Simulation summary

compound	space group	case	theory	result
AuMg3Pd2Sc3	-	(10-10)-oriented film, about 12 Å thick (on the ordered crystal's own axes), with Ca for the outermost Mg	DFT (r2SCAN)	average DOS within approximately ±0.2 eV of the Fermi level 0.796 states/eV per atom
Co2Cu5	C2/m	-	EAM (force field)	modulus of rigidity (Hill average) 54.13 GPa; E_VRH 142.6 GPa; Poisson's ratio (Hill) 0.317; polycrystalline longitudinal elastic wave velocity v_l 4.773 km s⁻¹; speed of sound (shear waves, polycrystal) 2.469 km s⁻¹; θ_D from elastic constants 363.1 K